Computed values

Task: estimate the DFT-r2SCAN result for Ti3Mn (Immm).
Answer: ε″ (interband, 0.5 eV) 44, ε″ (interband, 0.75 eV) 33, ε″ (interband, 1 eV) 35, ε″ (interband, 1.25 eV) 28, ε″ (interband, 1.5 eV) 27 and ε″ (interband, 2 eV) 27

Task: estimate the DFT-r2SCAN result for Ba2Ir2In (Immm, orthorhombic).
Answer: ε″ (interband, 3 eV) 13 and ε″ (interband, 5 eV) 5.0

Q: What does DFT-r2SCAN give for SrPd4SnAs2 (P4/mmm)?
A: The ε″ (interband, 0.5 eV) is 38, the ε″ (interband, 0.75 eV) is 25, the ε″ (interband, 1 eV) is 34, the ε″ (interband, 1.25 eV) is 30, the ε″ (interband, 1.5 eV) is 17 and the ε″ (interband, 2 eV) is 13.

Q: What does DFT-r2SCAN give for Pd2Cu3Au3 (Immm, orthorhombic)?
A: The ε″ (interband, 3 eV) is 9.2 and the ε″ (interband, 5 eV) is 4.7.

Task: estimate the DFT-r2SCAN result for AgAu2 (P-3m1, trigonal).
Answer: ε″ (interband, 3 eV) 4.7 and ε″ (interband, 5 eV) 4.2

Q: What does DFT-r2SCAN give for TaTcSi (P-62m)?
A: The ε″ (interband, 0.5 eV) is 49, the ε″ (interband, 0.75 eV) is 42, the ε″ (interband, 1 eV) is 33, the ε″ (interband, 1.25 eV) is 19, the ε″ (interband, 1.5 eV) is 15 and the ε″ (interband, 2 eV) is 24.

Task: estimate the DFT-r2SCAN result for Sr2CaGeO (P4/mmm, tetragonal).
Answer: ε″ (interband, 0.5 eV) 6.6, ε″ (interband, 0.75 eV) 7.1, ε″ (interband, 1 eV) 7.3, ε″ (interband, 1.25 eV) 7.8, ε″ (interband, 1.5 eV) 8.1 and ε″ (interband, 2 eV) 8.9

Q: What does r2SCAN+U give for Lu2Fe2O7 (Fd-3m, cubic)?
A: The ε″ (interband, 3 eV) is 3.5 and the ε″ (interband, 5 eV) is 3.2.

Q: What does DFT-r2SCAN give for SrLa4Al5 (P4/mmm, tetragonal)?
A: The ε″ (interband, 3 eV) is 10 and the ε″ (interband, 5 eV) is 4.4.

Task: estimate the DFT-r2SCAN result for SrYMg2Au4 (R-3m, rhombohedral).
Answer: ε″ (interband, 3 eV) 5.9 and ε″ (interband, 5 eV) 4.6

Task: estimate the DFT-r2SCAN result for triiron aluminide (Fe3Al) (P63/mmc, hexagonal).
Answer: ε″ (interband, 3 eV) 14 and ε″ (interband, 5 eV) 6.2

Q: What does DFT-r2SCAN give for Ca3Ni4Ga7 (C2/m)?
A: The ε″ (interband, 3 eV) is 10 and the ε″ (interband, 5 eV) is 6.4.

Task: estimate the DFT-r2SCAN result for beta-cerium disulfide.
Answer: ε″ (interband, 3 eV) 4.5 and ε″ (interband, 5 eV) 8.5

Task: estimate the DFT-r2SCAN result for Pd3SbTe (Pmc21, orthorhombic).
Answer: ε″ (interband, 0.5 eV) 52, ε″ (interband, 0.75 eV) 46, ε″ (interband, 1 eV) 39, ε″ (interband, 1.25 eV) 34, ε″ (interband, 1.5 eV) 24 and ε″ (interband, 2 eV) 19

Task: estimate the DFT-r2SCAN result for ZrCu3Zn2 (P63/mmc, hexagonal).
Answer: ε″ (interband, 3 eV) 12 and ε″ (interband, 5 eV) 7.7

Task: estimate the DFT-r2SCAN result for YbRhIn (Pnma, orthorhombic).
Answer: ε″ (interband, 0.5 eV) 95, ε″ (interband, 0.75 eV) 59, ε″ (interband, 1 eV) 37, ε″ (interband, 1.25 eV) 29, ε″ (interband, 1.5 eV) 23 and ε″ (interband, 2 eV) 16

Q: What does DFT-r2SCAN give for YScCu2 (P4/mmm, tetragonal)?
A: The ε″ (interband, 0.5 eV) is 82, the ε″ (interband, 0.75 eV) is 59, the ε″ (interband, 1 eV) is 24, the ε″ (interband, 1.25 eV) is 11, the ε″ (interband, 1.5 eV) is 6.5 and the ε″ (interband, 2 eV) is 7.8.

Task: estimate the DFT-r2SCAN result for La4GaSnO (Cmcm, orthorhombic).
Answer: ε″ (interband, 0.5 eV) 25, ε″ (interband, 0.75 eV) 31, ε″ (interband, 1 eV) 29, ε″ (interband, 1.25 eV) 25, ε″ (interband, 1.5 eV) 19 and ε″ (interband, 2 eV) 16

Q: What does DFT-r2SCAN give for Mg5Au6Ge (Cmmm, orthorhombic)?
A: The ε″ (interband, 0.5 eV) is 137, the ε″ (interband, 0.75 eV) is 89, the ε″ (interband, 1 eV) is 63, the ε″ (interband, 1.25 eV) is 41, the ε″ (interband, 1.5 eV) is 31 and the ε″ (interband, 2 eV) is 18.

Q: What does DFT-r2SCAN give for Sc4BiAsTe2 (P2/m, monoclinic)?
A: The ε″ (interband, 3 eV) is 11 and the ε″ (interband, 5 eV) is 8.7.

Task: estimate the DFT-r2SCAN result for K3Pd2H4 (Cmcm, orthorhombic).
Answer: ε″ (interband, 0.5 eV) 1.1, ε″ (interband, 0.75 eV) 0.46, ε″ (interband, 1 eV) 0.38, ε″ (interband, 1.25 eV) 0.45, ε″ (interband, 1.5 eV) 0.44 and ε″ (interband, 2 eV) 1.1

Q: What does DFT-r2SCAN give for CaNi2Sn (Pmma, orthorhombic)?
A: The ε″ (interband, 0.5 eV) is 75, the ε″ (interband, 0.75 eV) is 55, the ε″ (interband, 1 eV) is 33, the ε″ (interband, 1.25 eV) is 22, the ε″ (interband, 1.5 eV) is 18 and the ε″ (interband, 2 eV) is 13.

Q: What does DFT-r2SCAN give for Zr2Mo (Cmcm, orthorhombic)?
A: The ε″ (interband, 0.5 eV) is 102, the ε″ (interband, 0.75 eV) is 62, the ε″ (interband, 1 eV) is 42, the ε″ (interband, 1.25 eV) is 35, the ε″ (interband, 1.5 eV) is 26 and the ε″ (interband, 2 eV) is 20.

Q: What does DFT-r2SCAN give for Zr3ZnC2 (P63/mmc, hexagonal)?
A: The ε″ (interband, 0.5 eV) is 65, the ε″ (interband, 0.75 eV) is 39, the ε″ (interband, 1 eV) is 32, the ε″ (interband, 1.25 eV) is 24, the ε″ (interband, 1.5 eV) is 17 and the ε″ (interband, 2 eV) is 7.4.

Task: estimate the DFT-r2SCAN result for ErAgSn (P-62m, hexagonal).
Answer: ε″ (interband, 3 eV) 19 and ε″ (interband, 5 eV) 7.2

Q: What does DFT-r2SCAN give for PtAg (Pmmn)?
A: The ε″ (interband, 3 eV) is 9.7 and the ε″ (interband, 5 eV) is 5.4.

Task: estimate the DFT-r2SCAN result for LaRhZn (C2/m, monoclinic).
Answer: ε″ (interband, 3 eV) 15 and ε″ (interband, 5 eV) 7.7

Task: estimate the DFT-r2SCAN result for Mo2Pd6Ag (P-6m2, hexagonal).
Answer: ε″ (interband, 0.5 eV) 123, ε″ (interband, 0.75 eV) 60, ε″ (interband, 1 eV) 43, ε″ (interband, 1.25 eV) 34, ε″ (interband, 1.5 eV) 29 and ε″ (interband, 2 eV) 24

Q: What does DFT-r2SCAN give for BaMgZn2Ga2 (P-3m1)?
A: The ε″ (interband, 3 eV) is 13 and the ε″ (interband, 5 eV) is 4.8.

Task: estimate the r2SCAN+rVV10 result for Ta2TeSe2 (C2/m, monoclinic).
Answer: ε″ (interband, 3 eV) 6.6 and ε″ (interband, 5 eV) 10

Task: estimate the DFT-r2SCAN result for YSc2Al9 (P4/mmm).
Answer: ε″ (interband, 0.5 eV) 6.4, ε″ (interband, 0.75 eV) 9.0, ε″ (interband, 1 eV) 14, ε″ (interband, 1.25 eV) 16, ε″ (interband, 1.5 eV) 17 and ε″ (interband, 2 eV) 35

Q: What does DFT-r2SCAN give for Zn4TlP3 (R-3m)?
A: The ε″ (interband, 3 eV) is 22 and the ε″ (interband, 5 eV) is 13.